Task: estimate the r²SCAN+rVV10 result for a surface W atom (bonded to 10 W, and to Cl and Al of the adsorbate; 0.1 Å above the adsorbate-free surface's top heavy atom; one of 2 alike) beside reacted AlCl3 (split into AlCl (on W) and 2 × Cl (on W)) on clean W(110) (coverage 0.88 per nm²) (remark: other products may be lower).
Answer: shortest bond length W-W 2.70 Å, longest bond length W-W 3.27 Å, bond length W-Cl (to the adsorbate) 2.58 Å and bond length W-Al (to the adsorbate) 2.64 Å